Calculated properties

[transition-state theory on HSE06-D3(BJ)//r2SCAN+rVV10 with a ωB97M-V cluster correction] low-cristobalite SiO2(101) surface with 4.9 F per 100 Å², etch step (*O)SiF3 + HF(g) + NH3(g) → *OH + NH3(g) + SiF4(g) (HF breaking the last Si-O back bond, with NH3 as the proton's relay; once the site has reacted with 2 HF), periodic slab with a lateral area of 1.63 nm² (remark: r2SCAN+rVV10 missed its lab check on barriers; a barrierless path may exist; a higher saddle may lie on the way; the products lie above the transition state; the saddle covers only a later part of the step): decadic logarithm of the rate coefficient in s⁻¹ for passage over the barrier from the path's initial configuration at 25 °C = 5.0, decadic logarithm of the rate coefficient in s⁻¹ for passage over the barrier from the path's initial configuration at 250 °C = 8.4, decadic logarithm of the rate coefficient in s⁻¹ for passage over the barrier from the path's initial configuration at 600 °C = 10.2